At the r²SCAN level, Nb₂V₉ [No. 12] (at 6 GPa) shows a volume of 13.8 Å³/atom.
According to r²SCAN, Ru2Co2Ni [I4mm] (remark: doubtful) has a magnetic moment of 0.98 μB/atom.